Simulation summary

We ran r2SCAN on Sr2TiRuO6 (I4/mmm) and found that its volume per atom is 12.0 Å^3/atom. We ran MACE-MPA-0 (machine-learned potential) on Nb11Ru (Immm) and found that its volume per atom is 17.7 Å^3/atom. We ran HSE06 on SrSnN2O8 (C2/m) and found that its volume per atom is 11.7 Å^3/atom. We ran PBEsol on VB3 (R-3m) (+0.8% strain applied along the [1-100] axis) and found that its volume per atom is 7.7 Å^3/atom.